Computed values

[r2SCAN+rVV10] CHF₃ adsorbed on amine-functionalized monoclinic HfO₂(001) with bridging NH₂ and bridging OH at 3.8 and 3.8 per nm², respectively, molecular adsorption, coverage 0.95 nm⁻² (remark: the surface is metastable, as it has a lower form): net Bader charge on the adsorbate = -0.03 e, vacuum level shift on adsorption = 0.15 eV
[HSE06 ΔSCF on r2SCAN+rVV10 geometries] α-cristobalite SiO₂(101) slab with single (Q3) silanols at a coverage of 4.9 nm⁻², C atom (bonded to 2 H, O and C; one of 4 alike) of intact adsorbed Zr(OEt)4, adsorbed at a surface density of 0.61 × 10¹⁴ per cm² (remark: not checked against measurements): core-level C 1s binding-energy shift (relative to C bonded to 2 H, O and C in gaseous Zr(OEt)4) = -0.03 eV